DFT results

Within HISS, the (112̄0) face of ordered Ga₀.₂Al₀.₈As₀.₂Sb₀.₈ (R3m, No. 160) (8.6 Å film) is found to have an EA of 3.93 eV.